Calculated properties

ordered W0.25Mo0.75 (space group Fm-3m) by r²SCAN → L* 80, CIELAB a* 2, color parameter b* -2, chroma in the CIE L*a*b* colour space 3
KTl2CeBr6 (space group P21/c) by r2SCAN+U → avg. Bader charge (K) 0.85 e, avg. Bader charge (Tl) 0.72 e, avg. Bader charge (Ce) 2.00 e, avg. Bader charge (Br) -0.71 e
SrCo2SbF8 (space group P-1) by r2SCAN+U → principal EFG component Vzz at the Sr site -1.97 ×10²¹ V/m², ηQ(Sr) 0.21, magnitude of the Sr quadrupole coupling constant 14.5 MHz, position of the highest-frequency peak in the strontium NQR spectrum 2.41 MHz, principal EFG component Vzz at the Co site -3.78 ×10²¹ V/m², ηQ(Co) 0.89
Zr2PtAl2 (space group P4/mbm) by r²SCAN → 450 nm reflectance 49 %, 550 nm reflectance 52 %, 633 nm reflectance 53 %, 650 nm reflectance 53 %
SnGe2Se6 (space group C2/c) by r2SCAN+rVV10 → conduction-band effective mass 8° off the bc-plane normal 0.32 m_e, conduction-band effective mass along b 0.44 m_e, electron effective mass at 8° from the c axis 0.49 m_e
GaIrSe3 (space group P21/m) by r2SCAN+rVV10 → C46 3.3 GPa
NaVCl2F4 (space group C2/m) by HSE06 → theoretical band gap 2.63 eV
BaRhAsO6 (space group P312) by HSE06 → theoretical band gap 1.73 eV